SrV₄O₉ (P4/n) / r²SCAN+DMFT on the frontier bands at 600 K, paramagnetic / paramagnetic bandgap Eg from DMFT in the frontier-band subspace 3.29 eV / lasting local magnetic moment from dynamical mean-field theory for the frontier bands 1 μB
Mg₅VO₆ (P2/m), bands: r2scan, kelvin: 600 / r²SCAN+DMFT on the frontier bands at 600 K, paramagnetic / paramagnetic bandgap Eg from DMFT in the frontier-band subspace 5.38 eV / lasting local magnetic moment from dynamical mean-field theory for the frontier bands 3 μB
orthorhombic perovskite CaVO₃ / r²SCAN+DMFT on the frontier bands at 600 K, paramagnetic / paramagnetic bandgap Eg from DMFT in the frontier-band subspace 0.0 eV